1. the gas-phase reaction Ge(OiPr)4 + H2O → Ge(OH)(OiPr)3 + iPrOH: transition-state theory on ωB97M-V//PBE0-D3(BJ) (remark: not checked against measurements; the barrier from the reactants' complex may be much higher) log10 k$_{eff}$ (s⁻¹) per molecule at 100 Pa co-reactant pressure and 200 °C -4.6, log10 k$_{eff}$ (s⁻¹) per molecule at 100 Pa co-reactant pressure and 300 °C -3.5, log10 k$_{eff}$ (s⁻¹) per molecule at 100 Pa co-reactant pressure and 400 °C -2.7
2. gas-phase reaction SiMe2(OMe)2 + H2O → SiMe2(OH)(OMe) + MeOH: transition-state theory on CCSD(T)//PBE0-D3(BJ) (remark: not checked against measurements; the barrier from the reactants' complex may be much higher) log10 k$_{eff}$ (s⁻¹) per molecule at 100 Pa co-reactant pressure and 200 °C -10.7, log10 k$_{eff}$ (s⁻¹) per molecule at 100 Pa co-reactant pressure and 300 °C -8.5, log10 k$_{eff}$ (s⁻¹) per molecule at 100 Pa co-reactant pressure and 400 °C -6.9
3. the gas-phase reaction Ir(C5Me5)(chd) + H2 → IrH(chd) + C5Me5H, chd: 1,3-cyclohexadiene: transition-state theory on ωB97M-V//PBE0-D3(BJ) (remark: not checked against measurements; the saddle lies below the separated products; oxidative addition wasn't searched) log10 k$_{eff}$ (s⁻¹) per molecule at 100 Pa co-reactant pressure and 200 °C -17.9, log10 k$_{eff}$ (s⁻¹) per molecule at 100 Pa co-reactant pressure and 300 °C -12.9, log10 k$_{eff}$ (s⁻¹) per molecule at 100 Pa co-reactant pressure and 400 °C -9.4
4. gas-phase reaction Si3H8 + NH3 → SiH2(SiH3)(NH2) + SiH4: transition-state theory on ωB97M-V//PBE0-D3(BJ) (remark: not checked against measurements; the barrier from the reactants' complex may be much higher) log10 k$_{eff}$ (s⁻¹) per molecule at 100 Pa co-reactant pressure and 200 °C -13.9, log10 k$_{eff}$ (s⁻¹) per molecule at 100 Pa co-reactant pressure and 300 °C -11.0, log10 k$_{eff}$ (s⁻¹) per molecule at 100 Pa co-reactant pressure and 400 °C -8.9
5. gas-phase reaction Cu(thd)2 + H2 → CuH(thd) + Hthd, thd: 2,2,6,6-tetramethyl-3,5-heptanedionato: transition-state theory on ωB97M(2)//PBE0-D3(BJ) (remark: not checked against measurements; the saddle lies below the separated products; oxidative addition wasn't searched) log10 k$_{eff}$ (s⁻¹) per molecule at 100 Pa co-reactant pressure and 200 °C -10.2, log10 k$_{eff}$ (s⁻¹) per molecule at 100 Pa co-reactant pressure and 300 °C -7.7, log10 k$_{eff}$ (s⁻¹) per molecule at 100 Pa co-reactant pressure and 400 °C -5.9
6. the gas-phase reaction NiBr2 + H2 → NiHBr + HBr: transition-state theory on ωB97M(2)//PBE0-D3(BJ) (remark: not checked against measurements; the saddle lies below the separated products; the program warned about an electronic state; oxidative addition wasn't searched) log10 k$_{eff}$ (s⁻¹) per molecule at 100 Pa co-reactant pressure and 200 °C -8.3, log10 k$_{eff}$ (s⁻¹) per molecule at 100 Pa co-reactant pressure and 300 °C -5.3, log10 k$_{eff}$ (s⁻¹) per molecule at 100 Pa co-reactant pressure and 400 °C -3.5
7. gas-phase reaction W(OMe)6 + H2O → W(OH)(OMe)5 + MeOH: transition-state theory on r2SCAN-D4//PBE0-D3(BJ) (remark: not checked against measurements; the barrier from the reactants' complex may be much higher) log10 k$_{eff}$ (s⁻¹) per molecule at 100 Pa co-reactant pressure and 200 °C -4.8, log10 k$_{eff}$ (s⁻¹) per molecule at 100 Pa co-reactant pressure and 300 °C -3.8, log10 k$_{eff}$ (s⁻¹) per molecule at 100 Pa co-reactant pressure and 400 °C -3.0
8. gas-phase reaction In(NEt2)3 + H2O → In(NEt2)2(OH) + HNEt2: transition-state theory on PBE0-D3(BJ) (remark: not checked against measurements; the saddle lies below the separated products; the reactants first form a complex; the barrier from the reactants' complex may be much higher) log10 k$_{eff}$ (s⁻¹) per molecule at 100 Pa co-reactant pressure and 300 °C 6.2, log10 k$_{eff}$ (s⁻¹) per molecule at 100 Pa co-reactant pressure and 400 °C 5.6
9. the gas-phase reaction SbMe3 + HF → SbMe2F + CH4: transition-state theory on r2SCAN-D4//PBE0-D3(BJ) (remark: not checked against measurements; the barrier from the reactants' complex may be much higher) log10 k$_{eff}$ (s⁻¹) per molecule at 100 Pa co-reactant pressure and 200 °C -8.6, log10 k$_{eff}$ (s⁻¹) per molecule at 100 Pa co-reactant pressure and 300 °C -6.5, log10 k$_{eff}$ (s⁻¹) per molecule at 100 Pa co-reactant pressure and 400 °C -5.0
10. the gas-phase reaction MoOCl3 + NH3 → MoOCl2(NH2) + HCl: transition-state theory on PBE0-D3(BJ) (remark: not checked against measurements; the saddle lies below the separated products; the barrier from the reactants' complex may be much higher) log10 k$_{eff}$ (s⁻¹) per molecule at 100 Pa co-reactant pressure and 200 °C -1.7, log10 k$_{eff}$ (s⁻¹) per molecule at 100 Pa co-reactant pressure and 300 °C -0.9, log10 k$_{eff}$ (s⁻¹) per molecule at 100 Pa co-reactant pressure and 400 °C -0.3
11. gas-phase reaction Sb(OtBu)3 + NH3 → Sb(NH2)(OtBu)2 + tBuOH: transition-state theory on ωB97M(2)//PBE0-D3(BJ) (remark: not checked against measurements; the barrier from the reactants' complex may be much higher) log10 k$_{eff}$ (s⁻¹) per molecule at 100 Pa co-reactant pressure and 200 °C -4.8, log10 k$_{eff}$ (s⁻¹) per molecule at 100 Pa co-reactant pressure and 300 °C -3.6, log10 k$_{eff}$ (s⁻¹) per molecule at 100 Pa co-reactant pressure and 400 °C -2.7
12. gas-phase reaction GeMe4 + H2S → GeMe3(SH) + CH4: transition-state theory on PBE0-D3(BJ) (remark: not checked against measurements; the barrier from the reactants' complex may be much higher) log10 k$_{eff}$ (s⁻¹) per molecule at 100 Pa co-reactant pressure and 200 °C -17.7, log10 k$_{eff}$ (s⁻¹) per molecule at 100 Pa co-reactant pressure and 300 °C -14.0, log10 k$_{eff}$ (s⁻¹) per molecule at 100 Pa co-reactant pressure and 400 °C -11.4